SiH2N(CH3)2/Mo(110) by rev-vdW-DF2 -> d(N_ads–Mo_surf), shortest 2.30 Å, d(Si_ads–Mo_surf), shortest 2.51 Å, d(H_ads–Mo_surf), shortest 1.91 Å, longest C–N bond in the adsorbed species 1.48 Å, intra-adsorbate N–Si bond length 1.85 Å, longest Si–H bond in the adsorbed species 1.64 Å